Simulation summary

In substituting for Cd (site 2 of 4) in Cd4S3Te (space group Pm) (1 in 16) was studied in PET-OMat-S (machine-learned potential), where its ΔE_sub equals 0.5 eV.
Sn substituting for Ta in M-type GdTaO4 (space group C2/c) (1 in 4) was studied in PET-OMat-S (machine-learned potential), where its ΔE_sub equals 6.2 eV.
La replacing Ca (LaCa) in Ca2TeF2 (space group I4/mmm) (1 of 10 replaced) was studied in DFT-PBEsol, where its ΔE_sub equals 1.0 eV.
B replacing C (BC) in PtTi3C2 (space group P63/mmc) (1 of 16 replaced) was studied in TM (remark: doubtful: it includes the strain energy of another functional's geometry), where its ΔE_sub equals 1.3 eV.
Hf replacing Zr (HfZr) (13-fold site) in Zn2AgZr3 (space group P4/mmm) (1 of 12 replaced) was studied in optB86b-vdW (remark: doubtful: it includes the strain energy of another functional's geometry), where its ΔE_sub equals 0.2 eV.
Within MACE-MPA-0 (machine-learned potential), Cu substituting for Si in Hf5Si3 (space group P63/mcm) (1 in 12) is found to have a ΔE_sub of 1.8 eV.
Te substituting for W in tetragonal WO3 (space group P4/ncc) (1 in 8) was studied in optPBE-vdW, where its ΔE_sub equals 6.3 eV.
Hg substituting for In (site 1 of 2) in In3GaAl2Sb6 (space group P2) (1 in 6) was studied in DFT (LDA) (remark: doubtful: it includes the strain energy of another functional's geometry), where its ΔE_sub equals 0.7 eV.
O substituting for F (next to 1 Na and 2 Y) in NaLiY2F8 (space group Cmcm) (1 in 16) was studied in DFT-PBEsol, where its ΔE_sub equals 4.2 eV.
Within SCAN+rVV10, Ga replacing In (GaIn) (site 1 of 2) in InKCl3 (space group R3) (1 of 8 replaced) (remark: doubtful: it includes the strain energy of another functional's geometry) is found to have a ΔE_sub of 0.4 eV.
As replacing Bi (AsBi) in BiPd4BaP2 (space group P4/mmm) (1 of 4 replaced) was studied in DFT-PBEsol, where its ΔE_sub equals -0.1 eV.
Within DFT-HSE06, Ga replacing Pt (GaPt) in Zn7Pt (space group Fm-3m) (1 of 4 replaced) is found to have a ΔE_sub of 2.1 eV.
Pb replacing In (PbIn) in GaInSb2 (space group Pmc21) (1 of 8 replaced) was studied in SCAN+rVV10 (remark: doubtful: it includes the strain energy of another functional's geometry), where its ΔE_sub equals 0.9 eV.
Within DFT-r2SCAN, Cl substituting for O in Bi3Se3O (space group P63/m) (1 in 4) (remark: doubtful) is found to have a ΔE_sub of 1.3 eV.
Within DFT-r2SCAN, La substituting for Ba in BaSrCa2Cu (space group P2/m) (1 in 6) (remark: doubtful: it includes the strain energy of another functional's geometry) is found to have a ΔE_sub of 0.6 eV.
Rh replacing Ca (RhCa) in Ca2SnO4 (dicalcium stannate) (space group Pbam) (1 of 8 replaced) was studied in PET-OMat-S+D3(BJ) (machine-learned potential), where its ΔE_sub equals 7.7 eV.